Calculated properties

pristine Ru(0001) compared to a-SiO2 with a surface OH density of 4.1 per nm², initial uptake of pentakis(dimethylamido)tantalum after the inhibitor (dimethylamino)trimethylsilane (100 Pa; a layer with a one-molecule gap in each cell wherever it stays), precursor pressure of 10 Pa
functional: transition-state theory on optB88-vdW//r2SCAN+rVV10 (no better than guessing on published processes)
remark: r2SCAN+rVV10 missed its lab check on sticking probabilities; first steps on ideal surfaces, not a film's selectivity; one patch of a glass that a learned potential made; the slab has a lower form; this approach missed its lab check on selectivity; uptake on Ru(0001) may be too high; uptake on SiO2 may be too high
log10(R_Ru(0001)/R_SiO2) for uptake at 150 °C: 5.4
log10(R_Ru(0001)/R_SiO2) for uptake at 250 °C: 5.0